gaseous SbH2(SH)⁺, doublet, cation of: dihydrido(sulfanyl)antimony by ωB97X-D3(BJ) -> center–ligand internuclear distance R(Sb–H) 1.678 Å, r(Sb-S) 2.324 Å, angle subtended at Sb by two H atoms 107 deg, θ_min(H–Sb–S) 103 deg, largest H–Sb–S bond angle 107 deg
gaseous SbHCl⁻, singlet, anion of: chlorohydridoantimony by ωB97X-D3(BJ) -> r(Sb-H) 1.719 Å, r(Sb-Cl) 2.468 Å, Cl–Sb–H angle 92 deg
gaseous SbH2(SMe), name: dihydrido(methanethiolato)antimony by ωB97X-D3(BJ) -> center–ligand internuclear distance R(Sb–H) 1.706 Å, r(Sb-S) 2.385 Å, angle subtended at Sb by two H atoms 91 deg, H–Sb–S angle 95 deg
gaseous SbH, name: antimony monohydride by ωB97X-D3(BJ) -> r(Sb-H) 1.707 Å
gaseous SbH2(OtBu) by PBE0-D3(BJ) -> Sb-H internuclear separation (center-ligand) 1.722 Å, Sb-O internuclear separation (center-ligand) 1.959 Å, IAO charge on the central Sb 0.72 e, Bader partial charge on the Sb centre 1.32 e
gaseous SbH⁺, doublet, cation of: antimony monohydride by ωB97X-D3(BJ) -> r(Sb-H) 1.702 Å
gaseous SbH2I⁻, doublet, anion of: dihydridoiodoantimony by ωB97X-D3(BJ) -> center–ligand internuclear distance R(Sb–H) 1.705 Å, r(Sb-I) 3.282 Å, angle subtended at Sb by two H atoms 92 deg, H–Sb–I angle 87 deg
gaseous SbHBr, name: bromohydridoantimony by ωB97X-D3(BJ) -> r(Sb-H) 1.706 Å, r(Sb-Br) 2.478 Å, Br–Sb–H angle 93 deg
gaseous SbH2(NMe2)⁺, doublet, cation of: (dimethylamido)dihydridoantimony by ωB97X-D3(BJ) -> center–ligand internuclear distance R(Sb–H) 1.695 Å, r(Sb-N) 2.113 Å, angle subtended at Sb by two H atoms 94 deg, H–Sb–N angle 90 deg
gaseous SbHF2, name: difluorohydridoantimony by ωB97X-D3(BJ) -> r(Sb-H) 1.714 Å, center–ligand internuclear distance R(Sb–F) 1.903 Å, angle subtended at Sb by two F atoms 96 deg, F–Sb–H angle 93 deg
gaseous SbH2⁻, singlet, anion of: antimony dihydride by ωB97X-D3(BJ) -> center–ligand internuclear distance R(Sb–H) 1.721 Å, angle subtended at Sb by two H atoms 91 deg
gaseous SbH2(OiPr)⁺, doublet, cation of: dihydrido(isopropoxo)antimony by ωB97X-D3(BJ) (remark: the ion is at best metastable) -> center–ligand internuclear distance R(Sb–H) 1.683 Å, r(Sb-O) 1.892 Å, angle subtended at Sb by two H atoms 107 deg, θ_min(H–Sb–O) 99 deg, largest H–Sb–O bond angle 108 deg